| Crystal | Symmetry | Functional | Maximum thickness-shear electromechanical coupling coefficient k² [%] | Largest transverse piezoelectric stress coefficient e31,f of a film clamped in plane [C m⁻²] | Highest thin-film figure of merit for energy harvesting (e31,f²/ε) [GPa] |
|---|---|---|---|---|---|
| GeS₂-II | - | PBEsol | 0.6 | 0.16 | 0.3 |
| Ca₃CdTe₄ | P4̄3m, #215 | r2SCAN | 6.8 | 0.24 | 0.9 |